| Compound | Method | Remark | Result |
|---|---|---|---|
| single P atom on a pristine freestanding 1H-WS2 monolayer | transition-state theory on HSE06-D3(BJ) on r²SCAN+rVV10 geometries | not checked against measurements; the atom probably desorbs more easily than it passes; rough, by a factor of ten or more; no tunnelling | lg(k_cross/s⁻¹) for the barrier through the sheet (from the landing site, 25 °C) -46.7; lg(k_cross/s⁻¹) for the barrier through the sheet (from the landing site, 400 °C) -14.3 |
| single He atom on a freestanding 1H-WSe2 monolayer with one Se vacancy in the top surface | transition-state theory on RPBE-D3(0) on r²SCAN+rVV10 geometries | not checked against measurements; rough, by a factor of ten or more; no tunnelling | log10 of the permeation rate per pore in s⁻¹ from the gas at 1 bar and 25 °C -81.9; log10 of the permeation rate per pore in s⁻¹ from the gas at 1 bar and 400 °C -32.6 |
| one F guest atom on suspended monolayer graphene with a V2 vacancy in which the 4 rim carbons are replaced by N | transition-state theory on rev-vdW-DF2 on r²SCAN+rVV10 geometries | not checked against measurements; the atom probably desorbs more easily than it passes; rough, by a factor of ten or more; no tunnelling | lg(k_cross/s⁻¹) for the barrier through the sheet (from the landing site, 25 °C) -22.6; lg(k_cross/s⁻¹) for the barrier through the sheet (from the landing site, 400 °C) -3.1 |